Compound  Case  Theory  Shortest Ir–Ir bond length [Å]  Longest Ir–Ir bond length [Å]  Ir–Cl bond length to the adsorbate [Å]
Ir(111) (clean surface)  surface Ir atom (bonded to 9 Ir, and to Cl of the adsorbate; level with the adsorbate-free surface's top heavy atom; one of 3 alike) beside adsorbed atomic Cl, at a coverage of 0.98/nm²  r2SCAN+rVV10  2.63  2.80  2.48